Calculated properties

## La2H2I3Cl [P3m1]
r2SCAN+rVV10 shifted to the HSE06 gap results
ordinary refractive index at 589 nm: 2.26
refractive index along the c axis at 589 nm: 2.22

## Cr(BF4)Cl [C2/m]
r2SCAN+U+rVV10 results
B–F nearest-neighbor distance: 1.37 angstrom
Cr–F nearest-neighbor distance: 2.02 angstrom
Cr–Cl nearest-neighbor distance: 2.33 angstrom

## La2Pd2SbP [P-6m2]
DFT-r2SCAN results
partial DOS of La 5d states at EF per eV and La atom: 0.55
partial DOS of La 4f states at EF per eV and La atom: 0.041
partial DOS of Pd 4d states at EF per eV and Pd atom: 0.063
partial DOS of Sb 5s states at EF per eV and Sb atom: 0.002
partial DOS of Sb 5p states at EF per eV and Sb atom: 0.082
partial DOS of P 3p states at EF per eV and P atom: 0.095

## Co3TeO8 [R-3m]
r2SCAN+U+rVV10 results
Co 3d electron count per atom (filled states): 7.1
EF-referenced center of mass of the occupied Co 3d partial DOS: -2.88 eV
Te 5s electron count per atom (filled states): 0.8
EF-referenced center of mass of the occupied Te 5s partial DOS: -10.26 eV
Te 5p electron count per atom (filled states): 1.2
EF-referenced center of mass of the occupied Te 5p partial DOS: -6.49 eV